DFT results

(100) Y2Ge5 surface (No. 59), 3.9 Å thick film by PBEsol -> work function Φ 4.15 eV